According to r²SCAN, a periodically ordered alloy containing 1 Ge_Al per 8 Al lattice sites in AlN (#186) (wurtzite-type, uncharged Al7GeN8 cell in space group P3m1, [0001] tensile loading with all other stresses relaxed to zero) (remark: run without spin, though a magnetic state lies lower at the highest stress) has a strain energy (at 1% tensile strain) of 0.9 meV/atom, a strain energy (at 2.5% tensile strain) of 5.5 meV/atom, a strain energy (at 5% tensile strain) of 22.2 meV/atom, a strain energy (at 7.5% tensile strain) of 50.1 meV/atom, a strain energy (at 10% tensile strain) of 88.2 meV/atom and a strain energy (at 12.5% tensile strain) of 134.3 meV/atom.
According to B3LYP-D4/C-PCM with no outer waters, aqueous-phase [MoF3(OH)2(H2O)]− (distorted octahedral, triplet) has a O-H bond length of the most positive H of 0.971 Å, a zero-point energy of 147.6 kJ/mol and a coordination number of Mo of 6.
At the B2GP-PLYP-D3(BJ)//ωB97X-D3(BJ) level, the gas-phase dissociative electron attachment e⁻ + POI2 → PI2 + O⁻ (remark: not checked against measurements) shows a thermochemical threshold energy at 0 K of 3.45 eV.
According to binary-encounter-Bethe (BEB) theory on Hartree-Fock orbitals with an ωB97M-V threshold, gaseous CrBr3 (name: chromium tribromide) (remark: not checked against measurements; its ionization threshold is unsure; Hartree-Fock's electronic state may differ from DFT's) has a total electron-impact ionization cross section at 100 eV of 13.3 Å², a total electron-impact ionization cross section at 200 eV of 10.3 Å², a total electron-impact ionization cross section at 500 eV of 5.95 Å² and a total electron-impact ionization cross section at 1000 eV of 3.59 Å².
According to RPBE//rev-vdW-DF2, the surface reaction CH3CH2CH2CH2_ads → CH3CH2CH2CH_ads + H_ads on single-crystal Rh(111) has an activation barrier from the adsorbed reactant of 0.31 eV.
At the r²SCAN+rVV10//rev-vdW-DF2 level, CH2CHCH* + O* -> CH2CCH* + OH* on Cu (111) (remark: not checked against measurements) shows a reaction energy (each species adsorbed separately) of -0.18 eV.
According to LAK on r²SCAN geometries, InP (F-43m) with Ge on 3.12% of the P sites (6.1×10²⁰ cm⁻³) (periodic array of neutral dopants, at the undoped r2SCAN+rVV10 lattice, no spin-orbit coupling) (remark: not checked against measurements) has a shift on doping of the lowest level into which the valence band edge splits of -0.418 eV, a spectral weight of the lowest level into which the valence band edge splits of 19 %, a shift on doping of the second-lowest level into which the valence band edge splits of 0.201 eV and a spectral weight of the second-lowest level into which the valence band edge splits of 80 %.
At the r²SCAN level, interstitially incorporated H close to where the SiO2 film meets the Si(001) substrate in model 3 (depth 8.3 Å in Si (interface 1), bonded to 2 Si in charge state +1 and to 1 Si in charge state -1) (remark: one site in one model; shallow levels aren't counted) shows a stable charge with the Fermi level at the VBM of Si of 1 e and a stable charge with the Fermi level at the CBM of Si of -1 e.
At the scalar-relativistic Hartree-Fock level, the Ag + Bi system (two neutral atoms in free space) (lowest state identified, atoms colliding head-on, vs. initial relative kinetic energy) (remark: not checked against measurements; lacks spin-orbit coupling, which matters here) shows a distance of closest approach (at 1 eV) of 2.290 Å, a distance of closest approach (at 3 eV) of 2.104 Å, a distance of closest approach (at 10 eV) of 1.838 Å, a distance of closest approach (at 30 eV) of 1.577 Å and a distance of closest approach (at 100 eV) of 1.291 Å.
At the ωB97M(2)//PBE0-D3(BJ) level, the gas-phase reaction [V(nPr)4]2 → 2 V(nPr)4 (remark: not checked against measurements; a ground state's spin is unsure; the dimer is a loose pair) shows a dissociation enthalpy at 298 K of 23.3 kJ/mol.
According to r²SCAN on HSE06 geometries, the vacancy–B complex (Va_Si–B_Ge) in zincblende SiGe (#216) (an ordered alloy, charge 0, spin 1/2, about Cs symmetry, nucleus: Si with 4 Ge at 2.40 to 2.41 Å, 6.06 Å from the atom with the most spin) has a net spin on the atom (in its Voronoi cell) of 0.015 electrons.
According to transition-state theory on optB88-vdW//r²SCAN+rVV10, Mo(C6H6)2 adsorbed on a full inhibitor layer of acetylacetone (enol) (bound by Hacac + OH* → C5H7O2* + H2O; 3.6 per nm²) on amorphous Al2O3 with 7.2 OH per nm² (1.11 nm² cell, gas at 10 Pa) (remark: not checked against measurements; a structure isn't fully relaxed; one patch of a glass that a learned potential made; the slab has a lower form; with estimated vibrations) has a log10 of the equilibrium fractional coverage by the intact molecule, ignoring reactions (250 °C) of -5.5.